DFT results

## CoNiGeSi [Pmm2, no. 25]
DFT (PBEsol) results
a-axis length: 2.974 Å
unit-cell edge length b: 3.344 Å
lattice constant c: 4.754 Å
density ρ: 7.668 g/cm³
mean nearest-neighbor separation: 2.352 Å
Ni–neighbour distance averaged over the 6 closest atoms: 2.378 Å

## molybdenum ditelluride, atomically thin sheet, two layers, turned 180°, Te over Mo
rev-vdW-DF2 results
a-axis length: 3.541 Å
mean nearest-neighbor separation: 2.732 Å
vertical height h between the lowest and highest atoms: 10.71 Å
spacing d between monolayer centers in the bilayer: 7.082 Å

## HfSeTe, sheet, two layers, parallel, Te over Se
PBE+D3(BJ) results
a-axis length: 3.808 Å
mean nearest-neighbor separation: 2.737 Å
vertical height h between the lowest and highest atoms: 10.42 Å
spacing d between monolayer centers in the bilayer: 7.040 Å

## ordered MgS0.25Se0.25Te0.5 [P4mm, no. 99]
DFT (PBE) results
a-axis length: 4.042 Å
lattice constant c: 11.40 Å
density ρ: 4.133 g/cm³
mean nearest-neighbor separation: 2.663 Å
mean nearest-neighbour distance of Mg: 2.603 Å

## MoSTe, atomically thin sheet, two layers, parallel, Te over S
r2SCAN+D3(BJ) results
a-axis length: 3.349 Å
mean nearest-neighbor separation: 2.519 Å
vertical height h between the lowest and highest atoms: 10.56 Å
spacing d between monolayer centers in the bilayer: 7.206 Å

## ordered In0.5Ga0.5S, atomically thin sheet, two layers, parallel, S over In
PBE+D3(BJ) results
a-axis length: 3.727 Å
mean nearest-neighbor separation: 2.447 Å
vertical height h between the lowest and highest atoms: 12.85 Å
spacing d between monolayer centers in the bilayer: 7.902 Å

## ordered In0.5Ga0.5Se, atomically thin sheet
PBE+D3(BJ) results
a-axis length: 3.897 Å
mean nearest-neighbor separation: 2.575 Å
vertical height h between the lowest and highest atoms: 5.128 Å

## LiAuB2C2 [P-3m1, no. 164]
rVV10 results
a-axis length: 2.730 Å
lattice constant c: 10.06 Å
density ρ: 6.379 g/cm³
mean nearest-neighbor separation: 1.896 Å
Li–neighbour distance averaged over the 12 closest atoms: 2.359 Å